Simulation summary

reaction Ru(EtCp)(dmpd)* + O* → Ru(CH3C(CH)CHC(CH2)CH3)(EtCp)* + OH* on Ru(10-15) precovered with 5.9 O per nm², 1.69 nm² cell, dmpd: 2,4-dimethylpentadienyl by rev-vdW-DF2 (remark: this method missed its lab check on clean surfaces' barriers; the barrier may be far too high, as the path may not begin at the reactant's lowest pose; the layer rearranges into a higher form than its reference, and a lower one may exist; the search may have missed a lower arrangement of the layer; the clean surface's cell may differ in width; it binds differently on the clean surface) => change in apparent activation energy relative to the clean surface, both measured from the gas phase 3.66 eV